With PBEsol on r²SCAN geometries, we obtain for Cr on Pt's site in PtAl2 (space group Fm-3m) (rich limits set by the pure elements or spontaneous vacancies, ignoring other compounds) (remark: not checked against measurements) a solution energy of Cr under Pt-rich conditions, relative to bulk Cr of 4.33 eV and a solution energy of Cr under Al-rich conditions, relative to bulk Cr of 1.74 eV.